DFT results

1. bare GaAs(110) + 1.5 Cl/nm², recoil ejection of Cl from the surface, one trajectory with 4.538 eV imparted along the outward normal to the topmost atom, Cl, held to the surface by 1 Cl-Ga bond, 1.35 nm² surface cell at 0 K: r2SCAN molecular dynamics magnetic moment within the Cl's atomic spheres (at 10.45 fs) 0.00 μB, magnetic moment within the Cl's atomic spheres (at 22.91 fs) 0.00 μB, magnetic moment within the Cl's atomic spheres (at 37.57 fs) 0.00 μB, magnetic moment within the Cl's atomic spheres (at 55.09 fs) 0.00 μB, magnetic moment within the Cl's atomic spheres (at 72.19 fs) 0.34 μB, magnetic moment within the Cl's atomic spheres (at 99.52 fs) 0.41 μB